Computed values

the reaction MoO(EtCp)* → MoO* + (EtCp)* on Mo(110) was studied in RPBE//rev-vdW-DF2 (remark: the saddle has no imaginary mode on a rigid slab), where its intrinsic activation energy of the surface step, from the adsorbed reactant equals 1.07 eV.
the reaction Rh(hfac)* → Rh* + hfac* on Rh(111) (hfac: hexafluoroacetylacetonate) was studied in r²SCAN+rVV10//rev-vdW-DF2 (remark: the same calculation in rev-vdW-DF2 missed its lab check; the slab's lower magnetic state isn't used), where its intrinsic activation energy of the surface step, from the adsorbed reactant equals 0.32 eV.
HCOOH* dissociation into HCO* and OH* on Ru(101̄5) was studied in optB88-vdW//rev-vdW-DF2 (remark: the same calculation in rev-vdW-DF2 missed its lab check), where its intrinsic activation energy of the surface step, from the adsorbed reactant equals 0.39 eV and its TS energy vs. gas-phase reactant equals -0.90 eV.